Simulation summary

At the DFT-PBEsol level, a single H adatom on V(110) shows an adatom–V bond length (shortest) at the most stable site of 1.88 Å, an adatom height at the lowest-energy site, relative to the outermost atom of the clean surface of 1.10 Å, a Bader charge at the preferred adsorption site of -0.55 e and a magnitude of the Hirshfeld atomic spin population N↑ − N↓ of the adatom at the minimum-energy site of 0.00 μ_B.